Ni4Hg3Sn3 [P2/m], (001) plane strained biaxially by -0.75%; PET-OMat-S (machine-learned potential); energy relative to the unstrained cell 0.867 meV/atom; mean in-plane stress, positive in tension -1.012 GPa
HfZrO4 [P-4m2], +0.75% biaxial strain in the (001) plane; DFT-PBEsol; energy relative to the unstrained cell 2.059 meV/atom; mean in-plane stress, positive in tension 4.306 GPa
ZrVC2 [R-3m], -3.6% uniaxial strain along [11-20], other dimensions held; PET-OMAD-S (machine-learned potential); energy relative to the unstrained cell 21.50 meV/atom; uniaxial stress, positive in tension -18.86 GPa
Pb2BiNbO6 [Amm2], -1% biaxial strain in the (010) plane; RPBE (remark: doubtful: it relaxed to a cell whose proportions differ from the given one's by over 8%); energy relative to the unstrained cell 0.832 meV/atom; mean in-plane stress, positive in tension -0.717 GPa
RbAu3S2 [C2/m], -0.75% [010] uniaxial strain; DFT-r2SCAN; energy relative to the unstrained cell 0.818 meV/atom; uniaxial stress, positive in tension -1.219 GPa
CdO, sheet, +2.4% in-plane biaxial strain; rSCAN (remark: doubtful); energy relative to the unstrained cell 25.46 meV/atom; mean in-plane stress, positive in tension 3.275 N/m
NaCrSe2 [R-3m], +3% shear strain between [0001] and [1-100]; PET-OMat-S (machine-learned potential); energy relative to the unstrained cell 1.457 meV/atom; shear stress 0.745 GPa
γ-GaSe [R3m], (0001) plane strained biaxially by +1%; PET-OMAD-S+D3(BJ) (machine-learned potential); energy relative to the unstrained cell 1.585 meV/atom; mean in-plane stress, positive in tension 1.110 GPa
wurtzite CdS [P63mc], +2% uniaxial strain along [11-20]; PBE+D3(BJ); energy relative to the unstrained cell 1.357 meV/atom; uniaxial stress, positive in tension 0.862 GPa
Ca2TiSiO6 [P4/mmm], +0.5% [110] uniaxial strain; LAK; energy relative to the unstrained cell 0.240 meV/atom; uniaxial stress, positive in tension 1.699 GPa
ordered Cd0.5Hg0.5Br2 [P-4m2], +1.5% biaxial strain in (001), no Poisson relaxation; PBE+D3(BJ); energy relative to the unstrained cell 1.294 meV/atom; mean in-plane stress, positive in tension 0.517 GPa
WMo3N4 [C2/m], +3% uniaxial strain along [010]; PET-OMat-S (machine-learned potential); energy relative to the unstrained cell 10.68 meV/atom; uniaxial stress, positive in tension 10.89 GPa
Sr3MgPtO6 [R-3c], -1.6% uniaxial strain along [1-100]; PET-OMat-S (machine-learned potential); energy relative to the unstrained cell 1.683 meV/atom; uniaxial stress, positive in tension -2.444 GPa
BiRuFe2O6 [R3], +3% biaxial strain in (0001), no Poisson relaxation; MACE-MPA-0 (machine-learned potential); energy relative to the unstrained cell 20.23 meV/atom; mean in-plane stress, positive in tension 8.649 GPa
Sn3PbGe4Si4 [Cm], -0.5% [010] uniaxial strain; GFN1-xTB (tight binding); energy relative to the unstrained cell 0.131 meV/atom; uniaxial stress, positive in tension -0.352 GPa
Cu6TaNbTe8 [P-42m], -0.8% biaxial strain in the (110) plane; PET-MAD-S 1.6 (machine-learned potential); energy relative to the unstrained cell 0.640 meV/atom; mean in-plane stress, positive in tension -0.508 GPa